| compound | symmetry | functional | CIE L* | CIE 1976 a* coordinate | b* value | C* value in CIELAB color space |
|---|---|---|---|---|---|---|
| Mg5Sc2Y | No. 139 | DFT-r2SCAN | 81 | -3 | 0.00 | 3 |
| AgIn3La2 | No. 156 | DFT-r2SCAN | 82 | -6 | 7 | 9 |
| NbNiRbS3 | No. 11 | DFT-r2SCAN | 61 | 4 | -1 | 4 |
| GeMgRu | No. 107 | DFT-r2SCAN | 75 | -2 | -3 | 4 |
| CuInZr2 | No. 123 | DFT-r2SCAN | 74 | 1 | 4 | 4 |
| Ga3RhSc3Si2 | No. 189 | DFT-r2SCAN | 75 | 6 | -5 | 8 |
| BiMgRu | No. 129 | DFT-r2SCAN | 68 | 1 | 1 | 2 |
| Y2Ni3Ge4 | Cmce | DFT-r2SCAN | 76 | 4 | 4 | 6 |
| AuBiSn2 | No. 160 | r2SCAN+rVV10 | 89 | 1 | 2 | 3 |
| CaIr2NbTi | No. 119 | DFT-r2SCAN | 71 | -1 | 1 | 1 |
| Ba3Ga2GeSi | No. 44 | DFT-r2SCAN | 70 | 1 | -3 | 3 |
| Au2NpSi2 | No. 139 | DFT-r2SCAN | 76 | -2 | 2 | 3 |
| CaSr2Zn2 | No. 127 | DFT-r2SCAN | 88 | 2 | 0.00 | 2 |
| LaIrZn2 | Cmcm | DFT-r2SCAN | 77 | 2 | 3 | 4 |
| FeMnSb | No. 216 | DFT-r2SCAN | 70 | 1 | 0.00 | 1 |
| InLa2OY | No. 123 | r2SCAN+rVV10 | 79 | 3 | 4 | 6 |